Computed values

Calculations on ScVB2 [P21/m] with PET-OMat-S (machine-learned potential) yield a G$_{H}$ of 139.5 GPa, a VRH-averaged elastic modulus E of 326.9 GPa, a Poisson's ratio (Voigt–Reuss–Hill average) of 0.172, a polycrystalline longitudinal sound velocity of 8.892 km s⁻¹, a polycrystalline shear wave velocity of 5.599 km s⁻¹ and a Debye temperature from elastic constants of 826.0 K. Calculations on TiAl3O6 [R3] with MACE-MPA-0 (machine-learned potential) yield a G$_{H}$ of 110.8 GPa, a VRH-averaged elastic modulus E of 283.7 GPa, a max. Γ phonon freq. (computed cell) of 687.7 cm⁻¹, a ΔE$_{mix}$ vs. R$\bar{3}$c Al$_{2}$O$_{3}$ and R$\bar{3}$c Ti$_{2}$O$_{3}$ of 66.07 meV per atom, a Poisson's ratio (Voigt–Reuss–Hill average) of 0.280 and a polycrystalline longitudinal sound velocity of 9.440 km s⁻¹. With MACE-MPA-0 (machine-learned potential), we obtain for NaLi$_{3}$TiSe$_{4}$ [P$\bar{4}$3m, #215] a G$_{H}$ of 7.32 GPa, a VRH-averaged elastic modulus E of 19.91 GPa, a stiffness matrix element C11 of 43.78 GPa, a stiffness matrix element C12 of 13.51 GPa, a stiffness matrix element C44 of 4.29 GPa and a max. Γ phonon freq. (computed cell) of 377.9 cm⁻¹. As measured, KMnF3 (Pm-3m) has a shear modulus of 30.96 GPa (perovskite, single crystal, 298 K, Hill average of single-crystal constants, ultrasonic pulse), a C11 of 115.3 GPa (perovskite, 293 K, sound velocity), a C12 of 39.7 GPa (perovskite, 293 K, sound velocity), a C44 of 25.6 GPa (perovskite, single crystal, 298 K, Brillouin light scattering) and an ordered moment of 5 μB (perovskite, for Mn). Calculations on cubic KMnF$_{3}$ with PBEsol yield a G$_{H}$ of 28.22 GPa, a VRH-averaged elastic modulus E of 74.90 GPa, a stiffness matrix element C11 of 128.8 GPa, a stiffness matrix element C12 of 44.03 GPa, a stiffness matrix element C44 of 21.37 GPa and a highest spin magnetic moment among all atomic sites of 4.584 μB. With MACE-MPA-0 (machine-learned potential), we obtain for HfTiSiGe [Pm, #6] a G$_{H}$ of 85.18 GPa and a VRH-averaged elastic modulus E of 213.0 GPa. Calculations on Sc$_{2}$PBr$_{3}$ [P4/mmm, #123] with PET-MAD-S 1.6 (machine-learned potential) yield a G$_{H}$ of 38.76 GPa, a VRH-averaged elastic modulus E of 95.94 GPa, a stiffness matrix element C11 of 137.9 GPa, a stiffness matrix element C12 of 32.20 GPa, a stiffness matrix element C13 of 9.79 GPa and a stiffness matrix element C33 of 169.2 GPa. With PET-OMat-S (machine-learned potential), we obtain for Zr3CN2 [P21/m] a G$_{H}$ of 145.2 GPa, a VRH-averaged elastic modulus E of 359.9 GPa, a max. Γ phonon freq. (computed cell) of 584.9 cm⁻¹, a Poisson's ratio (Voigt–Reuss–Hill average) of 0.240, a polycrystalline longitudinal sound velocity of 7.799 km s⁻¹ and a polycrystalline shear wave velocity of 4.564 km s⁻¹. Calculations on AlGaP2 [P-4m2] with PET-MAD-S 1.6 (machine-learned potential) yield a G$_{H}$ of 48.10 GPa, a VRH-averaged elastic modulus E of 120.0 GPa, a max. Γ phonon freq. (computed cell) of 429.3 cm⁻¹, a ΔE$_{mix}$ vs. F$\bar{4}$3m GaP and F$\bar{4}$3m AlP of 1.512 meV per atom, a Poisson's ratio (Voigt–Reuss–Hill average) of 0.248 and a polycrystalline longitudinal sound velocity of 6.667 km s⁻¹.